First-principles data

a near-interface H_i at the GaN(1-100)/SiO<sub>2</sub> interface (5.7 Å into the GaN from interface 1, bonded to 1 Ga + 1 N at charge +1, bonded to 3 Ga at charge -1) was studied in HSE06 hybrid DFT (remark: one site in one model; one charge is only metastable; the H stays a proton, with its electrons on the stack's own atoms; this method missed its lab check), where its thermodynamic charge-state transition energy (+1/0) from the valence band top of GaN equals 3.35 eV, its trap depth below the GaN conduction band edge, +1/0 transition equals -0.14 eV, its (+1/0) charge transition level above the VBM of amorphous SiO<sub>2</sub> equals 4.24 eV and its trap depth below the conduction band of amorphous SiO<sub>2</sub>, +1/0 transition equals 3.23 eV.